V11Al (space group Immm) by r2SCAN => formation energy per atom -0.08 eV per atom